DFT results

OH-terminated amorphous SiO2 (4.1 OH nm⁻²), reaction O-H* + TiBr4 → O-TiBr3* + HBr, at a gas pressure of 10 Pa, in a 1.45 nm² simulation cell; transition-state theory on optB88-vdW//r2SCAN+rVV10 (remark: r2SCAN+rVV10 missed its lab check on sticking probabilities; a higher saddle may lie on the way; a lower path may exist; one patch of a glass that a learned potential made; the adsorbed and transition states count from slightly different forms of the surface; the slab has a lower form); log10 of net reaction events per site per second at 150 °C, disregarding competing reactions: 2.0; log10 of net reaction events per site per second at 250 °C, disregarding competing reactions: 1.4; log10 of net reaction events per site per second at 350 °C, disregarding competing reactions: 1.0; log10 of net reaction events per site per second at 450 °C, disregarding competing reactions: 0.8